DFT results

* defect chalcopyrite CdGa2S4 (I-4), element: Cd: r²SCAN, harmonic single-axis r.m.s. atomic displacement √⟨u²⟩ of Cd at T = 298 K (r2SCAN meta-GGA) 0.122 angstrom